{"formula": "Pt₂CoNi₉", "sg": "P4/mmm", "xc": "r²SCAN", "volume [Å³/atom]": 11.5}